DFT results

Within HSE06, polar orthorhombic ZrO$_2$ (space group Pca2_1) with 3.12% of the cations replaced by Al and 1.56% of the anions replaced by Cl (σ = 0, single SQS configuration, Zr$_{31}$AlO$_{63}$Cl) (remark: not checked against measurements) is found to have a lattice constant a of 5.299 Å, a lattice constant b of 5.058 Å and a lattice constant c of 5.091 Å.
the second TS of aqueous Si–Ge bond scission by the HF/H$_3$O⁺ pair in SiH(OH)$_2$-GeH$_3$ (a molecular model of SiGe) (3 further explicit waters, etchant at 1 mol/L, its parts already together, associative path; at this point: Si-Ge breaks) was studied in ωB97M-V/SMD//B3LYP-D4, where its Si-Ge Wiberg bond order (bond to the leaving group) equals 0.23, its intrinsic atomic orbital charge on the central Si equals 1.67 e and its intrinsic atomic orbital charge on the leaving Ge equals -0.35 e.